Simulation summary

| Crystal | Space group | Case | Method | Remark | Result |
|---|---|---|---|---|---|
| Mo at the coincidence interface of Ru(0001) with Ta-terminated WC-type TaN(0001) | - | most stable site, one solute atom per 1.01 nm², matched at 16:13 surface cells, rotated by 13.9°, TaN strained by 2.2% and 2.2% | DFT-r2SCAN | an idealized interface, with no sites tried inside the TaN | nearest Ru neighbour distance from the Mo solute 2.61 Å; Bader charge of the Mo solute 0.86 e; Voronoi volume of the Mo solute 13.8 Å^3 |
| initially bare (100)-oriented MgO after a surface uptake of 8.5 × 10¹⁴ HBr/cm² | - | removal of one surface atom as H2O(g), 1.41 nm² supercell | rev-vdW-DF2//r2SCAN+rVV10 | not checked against measurements; a rebuilt layer, which a real surface needn't reach; an upper bound | ΔE_removal at the most favorable site found, with any ligands drawn from the surface 2.16 eV |
| C on O's site in a stack of amorphous HfO2 between TaN(001) electrodes with 4.8 more O per nm² | - | 2.0 Å from the electrode's outer plane at interface 1, at a site bonded to 2 Hf + 1 Ta, 8.0×10¹³ per cm² | DFT-HSE06 | one site in one model | change in the electrode's Bader electron count caused by the defect -0.57; Bader effective charge of the C atom (negative = electrons gained) -1.74 e |
| SiHI2_ads → SiHI_ads + I_ads on silicon-terminated TiSi2(111) with the C54 structure | - | - | optB88-vdW//rev-vdW-DF2 | the same calculation in rev-vdW-DF2 missed its lab check | activation barrier relative to the adsorbed reactant 0.07 eV |
| amorphous Al2O3 with 7.2 OH per 100 Å² of surface | - | reaction C5H7O2* + H2 → Hacac + H* at a full inhibitor layer of acetylacetone (enol) (bound by Hacac + OH* → C5H7O2* + H2O; 3.6 per nm²), lateral cell area 1.11 nm², under 10 Pa of gas | transition-state theory on r2SCAN+rVV10 | this method missed its lab check on layers' densities and losses; one patch of a glass that a learned potential made; the loss may only thin the layer; the slab has a lower form | common logarithm of the net per-site reaction rate in s⁻¹ at 150 °C, competition from other reactions ignored -18.4; common logarithm of the net per-site reaction rate in s⁻¹ at 250 °C, competition from other reactions ignored -14.4; common logarithm of the net per-site reaction rate in s⁻¹ at 350 °C, competition from other reactions ignored -11.6; common logarithm of the net per-site reaction rate in s⁻¹ at 450 °C, competition from other reactions ignored -9.7 |
| acid dissociation [Zn(C6H4O2)(H2O)4] ⇌ [Zn(C6H4O2)(OH)(H2O)]⁻ + H⁺ + 2 H2O in water | - | ligand, in any protonation state: catecholate | ωB97M-V/SMD//B3LYP-D4 with 12 explicit outer waters plus a DLPNO-CCSD(T) correction found without them | the same calculation in ωB97M-V/SMD missed its lab check; the method's mean absolute error on like measurements is 1.9 log units | acid ionization constant (pK_a) at 25 °C 7.2 |
| unterminated Ru(0001) versus AlN(0001) bearing three NH2 and one NH3 per four top-layer Al atoms (one on each atom) | - | initial uptake of tricarbonyl(trimethylenemethane)ruthenium after the inhibitor aniline (100 Pa; a full layer wherever it stays), precursor partial pressure 10 Pa | transition-state theory on rev-vdW-DF2//r2SCAN+rVV10 (no better than guessing on published processes) | this method missed its lab check on sticking probabilities; first steps on ideal surfaces, not a film's selectivity; this approach missed its lab check on selectivity; uptake on AlN may be too low; uptake on Ru(0001) may be too high | log10 of the Ru(0001)/AlN uptake rate ratio at 150 °C 20.4; log10 of the Ru(0001)/AlN uptake rate ratio at 250 °C 17.3; log10 of the Ru(0001)/AlN uptake rate ratio at 350 °C 15.1 |
| one Ne atom on free-standing monolayer 1T-HfS2 with one S vacancy in the upper face | - | in its physisorption well on the way out below | r2SCAN+rVV10 | - | height above the sheet's mid-plane -4.18 Å; distance to the defect center projected onto the sheet plane 0.04 Å; Bader charge on Ne -0.01 e; shortest guest–sheet Ne–S distance 3.50 Å; maximum atomic displacement in the sheet 0.01 Å; total spin magnetic moment 0.00 Bohr magnetons |
| bare monoclinic HfO2(001) | - | C atom (in CH3O; bonded to 3 H and O) of reacted MeOH (split into CH3O (on Hf) and H (on O)), coverage 0.95 per nm² | r2SCAN+rVV10 | the surface is metastable, as it has a lower form; other products may be lower | C-H bond distance 1.09 Å; C-O bond distance 1.42 Å; perpendicular height above the outermost heavy atom of the adsorbate-free substrate 1.9 Å |
| the gas-phase dissociative ionization e⁻ + In(OH2) → In⁺ + H2O + 2 e⁻ | - | - | B2GP-PLYP-D3(BJ)//ωB97X-D3(BJ) | not checked against measurements | E_th (thermochemical, 0 K) 5.86 eV |
| gas-phase reaction Se(OtBu)2 + NH3 → Se(NH2)(OtBu) + tBuOH | - | - | CCSD(T)//ωB97M-V | not checked against measurements; the barrier from the reactants' complex may be much higher | ΔH‡ (298 K), one step, relative to separated reactants 153.3 kJ/mol |
| gaseous Rh(C2H4)2Cp | - | 10 Pa in N2 diluent (100 Pa) | unimolecular rate theory on ωB97M(2)//PBE0-D3(BJ) | the same calculation in ωB97M-V missed its lab check on main-group rates | upper-limit log10 k_tot (k_tot in s⁻¹), single-step unimolecular dissociation, all channels, 100 °C -7.1; upper-limit log10 k_tot (k_tot in s⁻¹), single-step unimolecular dissociation, all channels, 200 °C -1.7; upper-limit log10 k_tot (k_tot in s⁻¹), single-step unimolecular dissociation, all channels, 300 °C 1.7; upper-limit log10 k_tot (k_tot in s⁻¹), single-step unimolecular dissociation, all channels, 400 °C 4.1; conservative (lower-bound) decomposition temperature, total one-step unimolecular rate of 0.01 s⁻¹ 195 °C |
| amorphous phase of InGaZnO4 (3 K/ps quench) | - | Zn atom (bonded to 4 O at 1.94 to 2.09 Å), pristine structure from quench run 4 | r2SCAN with semicore states | such values missed their lab check; a learned potential made the glass | nuclear quadrupole coupling constant C_Q of ⁶⁷Zn 31.9 MHz |
| WAl5 | P6322 | tungsten-on-aluminum antisite defect (W_Al), Al 2b site | RPBE + defect scattering theory | not checked against measurements; only the initial slope, as a whole at.% may add far less | average residual resistivity per at.% over crystal directions, dilute limit 55.4 μΩ cm per at.% |
| InP(100)-(2×2), ending in P dimers with one H each | - | etch step *In + *PH + HF(g) + HF(g) → *In-F + *PH-H + HF(g) (HF splitting its H-F bond over In and PH, with a second HF as the proton's relay), 1.39 nm² supercell | HSE06-D3(BJ)//r2SCAN+rVV10 | not checked against measurements | E_coads of both molecules before reaction (negative if bound) -0.95 eV; reaction energy from the separated reactants to the separated products -0.35 eV; reaction energy with products still adsorbed, relative to the separated reactants -0.83 eV; desorption energy of the volatile product 0.48 eV |
| polar orthorhombic (Pca2_1) Hf0.5Zr0.5O2, Y on 6.25% of cation sites, Gd on 6.25% of cation sites, compensating O vacancies on 3.12% of O sites | - | fully relaxed, one Hf14Zr14Y2Gd2O62 SQS, lowest unconstrained polarization switching pathway found for 32 f.u. | HSE06 on r2SCAN+rVV10 geometries | 4f levels left out | theoretical VBM–CBM gap (at the transition state) 4.9 eV |
| CH3CH2CH3 adsorbed on the Si-terminated Mo3Si(110) surface | - | - | rev-vdW-DF2 | - | ΔE_ZPE upon adsorption -0.01 eV; net Bader charge of the adsorbate -0.02 e; work function shift on adsorption at 1 adsorbate per 1.35 nm² -0.25 eV; maximum harmonic vibrational wavenumber of the adsorbate 3002 cm-1 |
| the gas-phase abstraction SiH3N(CH3)2 + O → SiH2N(CH3)2 + OH | - | - | ωB97X-D3(BJ) | - | reacting Si-H bond length in reactant 1 1.49 Å; Mayer bond order of the first reactant's reacting silicon–hydrogen bond 0.95; Hirshfeld partial charge on the Si atom of the first reactant 0.34 e |
| Ru | P63/mmc | free-standing 0.27 nm thick (11-20) film, 2 atomic layers, 300 K, current along [0001] | DFT-r2SCAN | not checked against measurements; magnetic here, unlike the bulk, perhaps spuriously; functionals differ widely on its moments | width-normalised Sharvin conductance G_Sh/W 3.38 G₀/nm; ballistic conductance per unit cross-sectional area 0.966 ×10¹⁵ S/m²; bulk-normalized ballistic conductance per area 0.575; CRTA conductivity divided by the bulk value at identical τ 0.240; relative contribution of the majority spin channel to the total ballistic conductance 45 % |
| gas-phase dissociation SnH2Me → SnHMe + H | - | - | B2GP-PLYP-D3(BJ)//ωB97X-D3(BJ) | not checked against measurements | bond dissociation energy at 0 K 1.90 eV |
| Ti at the coincidence interface of Mo(110) with Ti-terminated TiN(111) | - | one solute atom per 0.98 nm², matched at 14:13 surface cells, rotated by 0.8°, TiN strained by 0.2% and -2.7% | RPBE | not checked against measurements; an idealized interface, with no sites tried inside the TiN | solute binding energy at the most stable site relative to a substitutional site in bulk Mo, negative if bound 0.14 eV |
| amorphous In-Ga-Zn oxide (In:Ga:Zn = 2:1:2) | - | O vacancy (charge +1; the missing O was bonded to 2 In, 1 Ga and 1 Zn; nearest metals Ga at 1.8 Å, Zn at 1.9 Å, In at 2.7 Å, In at 2.8 Å and Zn at 3.3 Å) | HSE06 on r2SCAN geometries | not checked against measurements; a learned potential made the glass; this form is never the stable one in HSE06 | In, Ga and H hyperfine-induced ESR width (SD of the full spectrum about its centre) 39.7 mT; standard deviation of the full EPR spectrum due to In, Ga and H hyperfine splittings excluding the largest-contributing nucleus 10.7 mT; spin delocalization (participation ratio, fraction of the ~160-atom cell) 0.049 |
| loss of one Cl atom from adsorbed TiCl4 to the surface, forming TiCl3* and Cl*, on Al-terminated Al3Ti(110) | - | - | RPBE//rev-vdW-DF2 | - | activation barrier relative to the adsorbed reactant 0.40 eV; transition-state energy referenced to the vapour-phase reactant -0.67 eV |
| cubic Sc2O3 | Ia-3 | interstitial Li | DFT-r2SCAN | - | lithium Bader net charge at a total defect charge of +1 0.86 e |